Calculated properties

Within r²SCAN+U+rVV10, CFeO6SeTl (R3) is found to have a maximum local magnetic moment of 3.99 μ_B, a saturation magnetization of 0.00 T and a ferromagnetic stabilization energy relative to the lowest competing magnetic order of -22 meV per magnetic atom. Within DFT (r2SCAN), ordered Co3Ge0.5Si0.5 (P-3m1) is found to have a maximum local magnetic moment of 1.52 μ_B, a saturation magnetization of 1.11 T, a magnitude of the spin polarisation P at the Fermi energy of 40 % and a ferromagnetic stabilization energy relative to the lowest competing magnetic order of 19 meV per magnetic atom. Within DFT (r2SCAN), BaGd2NiO5 (Immm) is found to have a maximum local magnetic moment of 6.86 μ_B, a saturation magnetization of 0.00 T and a ferromagnetic stabilization energy relative to the lowest competing magnetic order of -32 meV per magnetic atom. Within DFT (r2SCAN), MnCo4Al5 (P4/m) (remark: the magnetic order is undecided) is found to have a maximum local magnetic moment of 3.22 μ_B, a saturation magnetization of 0.14 T, a magnitude of the spin polarisation P at the Fermi energy of 54 % and a ferromagnetic stabilization energy relative to the lowest competing magnetic order of 3 meV per magnetic atom.